Compound & Space group & Case & Method & Remark & Formation energy [eV] \\
\hline
OsPuB4 & Cmmm & neutral point defect V_Pu, 24-atom cell, from the pure elements & LDA & not the ground state; doubtful: it includes the strain energy of another functional's geometry & 4.70 \\
Sn2TaBa3O9 & P4/mmm & neutral point defect V_Ba (site 1 of 2), 30-atom cell, from the pure elements & r2SCAN & - & 3.54 \\